Formula & Case & Theory & Result \\
\hline
water-solvated [Ni(C₅H₇NO₄)(H₂O)₃] complex & octahedral, triplet, ligand bound by 1 amine N and 2 carboxyl O; ligand, in any protonation state: L-glutamate & ωB97M-V/SMD//B3LYP-D4 with no outer waters & IAO net charge q(Ni) 1.36 e; intrinsic atomic orbital charge on the L-glutamate ligand -1.60 e; ⟨q_IAO⟩ of the H₂O ligands 0.08 e; charge of the most positive hydrogen atom in the intrinsic atomic orbital basis 0.431 e; Ni spin population 1.75 \\
water-solvated [Ni(C₄H₄O₄)(H₂O)₅] complex & octahedral, triplet, ligand bound by 1 carboxyl O; ligand, in any protonation state: succinate & ωB97M-V/SMD//B3LYP-D4 with no outer waters & IAO net charge q(Ni) 1.39 e; intrinsic atomic orbital charge on the succinate ligand -1.59 e; ⟨q_IAO⟩ of the H₂O ligands 0.04 e; charge of the most positive hydrogen atom in the intrinsic atomic orbital basis 0.433 e; Ni spin population 1.78 \\
aqueous-phase [Ni(C₃H₃NS)(H₂O)₅]2+ & octahedral, triplet, ligand bound by 1 ring N; ligand, in any protonation state: thiazole & ωB97M-V/SMD//B3LYP-D4 with no outer waters & IAO net charge q(Ni) 1.40 e; intrinsic atomic orbital charge on the thiazole ligand 0.13 e; ⟨q_IAO⟩ of the H₂O ligands 0.09 e; charge of the most positive hydrogen atom in the intrinsic atomic orbital basis 0.434 e; Ni spin population 1.77 \\
aqueous [Ni(NH3)(OH)(H2O)4]⁺ & octahedral, triplet & ωB97M-V/SMD//B3LYP-D4 with no outer waters & IAO net charge q(Ni) 1.37 e; intrinsic atomic orbital charge on the ammonia ligand 0.13 e; ⟨q_IAO⟩ of the H₂O ligands 0.08 e; hydroxide ligand IAO charge -0.80 e; charge of the most positive hydrogen atom in the intrinsic atomic orbital basis 0.429 e; Ni spin population 1.77 \\
aqueous-phase [Ni(C₇H₆N₂)(H₂O)₅]2+ & octahedral, triplet, ligand bound by 1 ring N, protonated at ring N; ligand, in any protonation state: benzimidazole & ωB97M-V/SMD//B3LYP-D4 with no outer waters & IAO net charge q(Ni) 1.39 e; intrinsic atomic orbital charge on the benzimidazole ligand 0.15 e; ⟨q_IAO⟩ of the H₂O ligands 0.09 e; charge of the most positive hydrogen atom in the intrinsic atomic orbital basis 0.434 e; Ni spin population 1.77 \\
water-solvated [Ni(C₆H₆O₇)(H₂O)₃] complex & octahedral, triplet, ligand bound by 1 alcohol OH and 2 carboxyl O, protonated at carboxyl O and coordinated alcohol O; ligand, in any protonation state: citrate & ωB97M-V/SMD//B3LYP-D4 with no outer waters & IAO net charge q(Ni) 1.38 e; intrinsic atomic orbital charge on the citrate ligand -1.65 e; ⟨q_IAO⟩ of the H₂O ligands 0.09 e; charge of the most positive hydrogen atom in the intrinsic atomic orbital basis 0.434 e; Ni spin population 1.76 \\
water-solvated [Ni(OH)₂(H₂O)₄] complex & octahedral triplet, two unpaired electrons & ωB97M-V/SMD//B3LYP-D4 with no outer waters & IAO net charge q(Ni) 1.38 e; ⟨q_IAO⟩ of the H₂O ligands 0.05 e; mean q_IAO per OH ligand -0.79 e; charge of the most positive hydrogen atom in the intrinsic atomic orbital basis 0.428 e; Ni spin population 1.78 \\